Calculated properties

[r2SCAN+rVV10] AlNb4Te4Se4 (F-43m): effective mass of electrons = 2.50 m_0
[DFT-r2SCAN] Ba3Mn3N5 (#2): effective mass of electrons = 2.90 m_0